Calculations on P-6m2 GaSe(0001) on P42/mnm CoF2(100) with r2SCAN+rVV10 with HSE06 band edges yield a valence band step from CoF₂ to GaSe of 2.44 eV and a conduction band step from CoF₂ to GaSe of -0.746 eV.
With r2SCAN+rVV10, we obtain for Pd₇Se₄(010)/rhombohedral GeTe(11-20) a shortest distance across the interface of 2.43 Å and an interfacial dipole energy of 0.0819 eV.
Calculations on Pnnm FeP2(010) on P-3m1 HfS2(0001) with r2SCAN+rVV10 yield a work of separation per unit area of 0.290 J m-2, a shortest distance across the interface of 3.18 Å and an interfacial dipole energy of -0.140 eV.
With r2SCAN+rVV10, we obtain for Zr(10-11)/LaSe(100) a work of separation per unit area of 1.83 J m-2, a shortest distance across the interface of 2.73 Å and a work function of Zr minus that of LaSe of 1.67 eV.
Calculations on the (102) surface of SrZnO2 (space group Pnma) with r2SCAN meta-GGA yield a surface energy σ of 1.17 J m-2.
Calculations on NbIr₃(100)/Au(111), coincidence cell 2 with r2SCAN+rVV10 yield a work of separation per unit area of 3.79 J m-2, a shortest distance across the interface of 2.82 Å and a work function of NbIr₃ minus that of Au of -0.175 eV.
With r2SCAN+rVV10, we obtain for P-62m TaN(10-11) on Cmc21 Bi2SiO5(100) (remark: this method failed a lab check: work of separation) a work of separation per unit area of 2.84 J m-2.
With r2SCAN+rVV10 with HSE06 band edges, we obtain for TiN(100) on top of cubic HfO₂(110), coincidence cell 2 (remark: this method failed a lab check: a barrier's change between two metals on one substrate) an n-SBH of 1.31 eV and a p-SBH of 4.12 eV. Experiment gives TiN on HfO2 a Schottky barrier for electrons of 2.55 eV (film, thick HfO2 on thin SiO2, zero-field extrapolation, internal photoemission). Experiment gives TiN on HfO2 (monoclinic) a Schottky barrier for holes of 3.7 eV (film, insulator valence band edge below metal Fermi level, photoelectron spectroscopy).
With r2SCAN+rVV10, we obtain for Li(110)/TiSi(210), coincidence cell 3 a work of separation per unit area of 1.75 J m-2, a shortest distance across the interface of 2.50 Å and a work function of Li minus that of TiSi of -1.11 eV.
With r2SCAN meta-GGA, we obtain for Hf₅BN₄ (space group I4/m, #87) a volume per atom of 12.0 Å3/atom.
Calculations on Ni(110)/Pt₃Te₄(0001) with r2SCAN+rVV10 yield a work of separation per unit area of 2.27 J m-2, a shortest distance across the interface of 2.45 Å and a work function of Ni minus that of Pt₃Te₄ of -0.462 eV.
Calculations on TiSe₂(0001) on top of Cu₂SiS₃(010) with r2SCAN+rVV10 with HSE06 band edges (remark: this method failed a lab check: a barrier's change between two metals on one substrate) yield an n-SBH of 1.76 eV and a p-SBH of 0.744 eV.
With r2SCAN+rVV10, we obtain for HfTe₃(001)/In₄Se₃(010) (remark: this method failed a lab check: work of separation) a work of separation per unit area of 0.215 J m-2.
With r2SCAN+rVV10, we obtain for Ag₂BaS₂(0001)/MgTiO₃(0001) a work of separation per unit area of 0.933 J m-2, a shortest distance across the interface of 2.42 Å and an interfacial dipole energy of 0.301 eV.
With r2SCAN+rVV10, we obtain for cubic NbN(100)/PbCl₂(100) (remark: this method failed a lab check: work of separation) a work of separation per unit area of 0.724 J m-2.
With r2SCAN+rVV10 with HSE06 band edges, we obtain for hexagonal MoTe₂(0001) on a SrGeTeO₆(0001) substrate a valence band step from SrGeTeO₆ to MoTe₂ of 1.16 eV and a conduction band step from SrGeTeO₆ to MoTe₂ of -2.88 eV.